Computed values

monoclinic InGaSe3 (Cc); r²SCAN+rVV10; mass per unit volume: 5.23 g/cm3; energy above the lowest-energy combination of other phases: 17 meV/atom; cohesive energy (E_coh): 3.43 eV per atom
ScAgSn (F-43m); SCAN; mass per unit volume: 6.76 g/cm3; DOS(E_F): 0.09 per eV per atom
monoclinic CuAlSi2As4 (Pc); r2SCAN; mass per unit volume: 4.40 g/cm3; energy above the lowest-energy combination of other phases: 11 meV/atom; cohesive energy (E_coh): 3.77 eV per atom
Ag3BO3 (R32); r²SCAN+rVV10; mass per unit volume: 6.97 g/cm3; energy above the lowest-energy combination of other phases: 58 meV/atom; cohesive energy (E_coh): 4.44 eV per atom; DOS(E_F): 0.17 per eV per atom
orthorhombic CaLaAgSeS2 (Pnma); r2SCAN; mass per unit volume: 4.98 g/cm3; energy above the lowest-energy combination of other phases: 93 meV/atom; cohesive energy (E_coh): 4.67 eV per atom
hexagonal ScNbB4 (P6/mmm); r2SCAN; mass per unit volume: 5.27 g/cm3; cohesive energy (E_coh): 6.81 eV per atom; DOS(E_F): 0.149 per eV per atom
tetragonal Zr5BC4 (I4/m); r2SCAN; mass per unit volume: 6.40 g/cm3; energy above the lowest-energy combination of other phases: 111 meV/atom; cohesive energy (E_coh): 7.40 eV per atom; DOS(E_F): 0.22 per eV per atom
tetragonal AlTi14NbN16Br15Cl (P4mm); r²SCAN+rVV10; mass per unit volume: 3.74 g/cm3; cohesive energy (E_coh): 5.28 eV per atom
hexagonal Sc2AsSe (P63/mmc); r2SCAN; mass per unit volume: 4.91 g/cm3; energy above the lowest-energy combination of other phases: -12 meV/atom; cohesive energy (E_coh): 5.13 eV per atom; DOS(E_F): 0.53 per eV per atom
orthorhombic K2PdTe (Cmcm); r²SCAN+rVV10; mass per unit volume: 4.26 g/cm3; energy above the lowest-energy combination of other phases: 105 meV/atom; cohesive energy (E_coh): 3.00 eV per atom
rhombohedral Li2PbSnTe3 (R-3m); r²SCAN+rVV10; mass per unit volume: 5.97 g/cm3; energy above the lowest-energy combination of other phases: 15 meV/atom; cohesive energy (E_coh): 3.19 eV per atom
WMo2O6 (P321); r²SCAN+U; mass per unit volume: 7.34 g/cm3; energy above the lowest-energy combination of other phases: 21 meV/atom
rhombohedral nickel stannate (R3c); r²SCAN+U; mass per unit volume: 6.79 g/cm3; energy above the lowest-energy combination of other phases: 22 meV/atom
hexagonal Cs2W3Mo3Se3S3 (P-6); r²SCAN+rVV10; mass per unit volume: 6.96 g/cm3; cohesive energy (E_coh): 5.24 eV per atom
PbHfF6 (Cmme); r2SCAN; mass per unit volume: 7.44 g/cm3; energy above the lowest-energy combination of other phases: -15 meV/atom; cohesive energy (E_coh): 5.35 eV per atom
tetragonal Tc5BeSi2 (I4/mcm); r2SCAN; mass per unit volume: 9.00 g/cm3; energy above the lowest-energy combination of other phases: 41 meV/atom; cohesive energy (E_coh): 5.93 eV per atom; DOS(E_F): 0.80 per eV per atom
orthorhombic Mg2Cu6Si3 (Ibam); r2SCAN; mass per unit volume: 5.78 g/cm3; energy above the lowest-energy combination of other phases: 234 meV/atom; cohesive energy (E_coh): 3.65 eV per atom; DOS(E_F): 0.26 per eV per atom
hexagonal Zr6Bi2P (P-62m); r2SCAN; mass per unit volume: 8.31 g/cm3; energy above the lowest-energy combination of other phases: -14 meV/atom; cohesive energy (E_coh): 5.37 eV per atom; DOS(E_F): 0.71 per eV per atom
V2WO6 (P42/mnm); r²SCAN+U+rVV10; mass per unit volume: 6.65 g/cm3; energy above the lowest-energy combination of other phases: -40 meV/atom; vs measured: density = 6560 kg/m³
tetragonal NiPt2In6 (I4/mmm); r2SCAN; mass per unit volume: 9.93 g/cm3; energy above the lowest-energy combination of other phases: 7 meV/atom; cohesive energy (E_coh): 3.84 eV per atom; DOS(E_F): 0.39 per eV per atom
orthorhombic iridium monosilicide; r2SCAN; mass per unit volume: 12.95 g/cm3; energy above the lowest-energy combination of other phases: -28 meV/atom; cohesive energy (E_coh): 6.61 eV per atom; DOS(E_F): 0.35 per eV per atom; vs measured: density = 13.065 g/cm³ (X-ray)
Al2TiO5 (P-1), no spin; r2SCAN; mass per unit volume: 3.70 g/cm3; cohesive energy (E_coh): 6.50 eV per atom; vs measured: Al2TiO5 (Cmcm): density = 3.73 g/cm³ (298 K)
orthorhombic SrPdO3 (Pnma); r²SCAN+rVV10; mass per unit volume: 6.56 g/cm3; energy above the lowest-energy combination of other phases: 28 meV/atom; cohesive energy (E_coh): 4.62 eV per atom
orthorhombic Cs6TlGaSb4 (I222); r2SCAN; mass per unit volume: 4.54 g/cm3; cohesive energy (E_coh): 2.12 eV per atom